LaY₂Fe₉ (space group R3̄m, no. 166) by MACE-MPA-0 (machine-learned potential) -> incompressibility 108 GPa
ordered AgInTe₁.₅S₀.₅ (space group C2, no. 5) by PET-MAD-S 1.6 (machine-learned potential) -> incompressibility 42 GPa